Calculated properties

| crystal | symmetry | method | mean atomic volume [Å3/atom] |
|---|---|---|---|
| Nb3P | P42/n | r2SCAN | 16 |